crystal	space group	case	theory	interatomic distance d_Mg–C from the defect Mg, averaged over 3 adjacent C atoms [Å]
4H-SiC	No. 186	Mg_Si-V_C complex, 4H, q = -2, Cs symmetry	RPBE at r²SCAN's lattice	2.120